DFT results

GeSi2C3 (P3m1) / r2SCAN+rVV10 / ΔHf 0.50 eV per atom
Si3GeSn2 (P3m1, no. 156) / PBE / ΔHf 0.12 eV per atom
Sr3BaHF7 (Amm2, no. 38) / PBE (remark: doubtful: it includes the strain energy of another functional's geometry) / ΔHf -3.47 eV per atom
PbBiSbSe4 (R3m, no. 160) / rev-vdW-DF2 / ΔHf -0.36 eV per atom
Mo5B6 (Cmmm) / PBE (remark: doubtful: it includes the strain energy of another functional's geometry) / ΔHf -0.47 eV per atom
Sc8P3I3 (C2/m) / LDA (remark: doubtful: it includes the strain energy of another functional's geometry) / ΔHf -0.98 eV per atom
Fe3In2 (R-3m, no. 166) / PET-OMat-S (machine-learned potential) / ΔHf 0.11 eV per atom
AuMnSb (P4/nmm, no. 129) / LDA (remark: doubtful: it includes the strain energy of another functional's geometry) / ΔHf 0.24 eV per atom
ordered Cd0.5Hg0.5Se0.5Te0.5 (Pmm2, no. 25) / PET-OMat-S (machine-learned potential) / ΔHf -0.35 eV per atom
Fe2Ni (Fd-3m) / r2SCAN / ΔHf 0.23 eV per atom
HfZr2CN2 (P3m1, no. 156) / PBE (remark: doubtful: it includes the strain energy of another functional's geometry) / ΔHf -1.52 eV per atom
Si4C3Ge (P6_3mc, no. 186) / PBEsol (remark: doubtful: it includes the strain energy of another functional's geometry) / ΔHf 0.06 eV per atom
Zn2As2O7 (C2/m, no. 12) / MACE-MPA-0+D3(BJ) (machine-learned potential) / ΔHf -1.47 eV per atom
YAgSTe (Pmm2, no. 25) / PBEsol / ΔHf -1.07 eV per atom
ordered Ga1.5Al1.5N2P (Cm, no. 8) / PBEsol / ΔHf -0.70 eV per atom
In3AsSb2 (I-4m2, no. 119) / optB88-vdW (remark: doubtful: it includes the strain energy of another functional's geometry) / ΔHf -0.11 eV per atom
PbHF (F-43m, no. 216) / PBEsol / ΔHf -0.92 eV per atom
Mg3Au (P6_3/mmc, no. 194) / PET-MAD-S 1.6 (machine-learned potential) / ΔHf -0.42 eV per atom
ordered CdS0.25Se0.75 (Cm, no. 8) / LDA / ΔHf -0.57 eV per atom
AlBCTe (P3m1, no. 156) / rev-vdW-DF2 / ΔHf 0.48 eV per atom
NbZr2MoB8 (Pmmm, no. 47) / AM05 (remark: doubtful: it includes the strain energy of another functional's geometry) / ΔHf -0.88 eV per atom
Ga6InAs3Sb4 (R3m, no. 160) / r2SCAN (remark: doubtful: it includes the strain energy of another functional's geometry) / ΔHf -0.26 eV per atom
K2LiBiI6 (Fm-3m, no. 225) / revPBE (remark: doubtful: it includes the strain energy of another functional's geometry) / ΔHf -1.11 eV per atom
Pd3Bi2Te2 (R-3m, no. 166) / PBE (remark: doubtful: it includes the strain energy of another functional's geometry) / ΔHf -0.23 eV per atom